Simulation summary

W(NtBu)2(NMe2)2 adsorbed on Si(111), with one CH3 on each top Si atom, 0.65 intact molecules per nm² | r²SCAN+rVV10 | minimum nonbonded H(ads)···H(surf) distance: 2.28 Å
amorphous indium gallium zinc oxide with an atomic ratio of In:Ga:Zn = 2:3:1, In atom (neighbours O at 2.10, 2.13, 2.16, 2.21, 2.23 and 2.36 Å; nearest metal Ga at 3.03 Å; 4.51 Å from the defect) at an O vacancy holding one H (charge 0; as H on metal; the missing O was bonded to 2 Ga and 1 Zn; nearest metals Zn at 2.1 Å, In at 2.1 Å, In at 2.5 Å, Ga at 3.2 Å and Ga at 3.6 Å) | r²SCAN (remark: a learned potential made the glass; this form is never the stable one in HSE06) | integrated s spin density within the atom's PAW sphere: 0.003 electrons | on-site p spin magnetisation within the PAW radius: 0.001 electrons | d-orbital spin population in the atom's PAW sphere: 0.000 electrons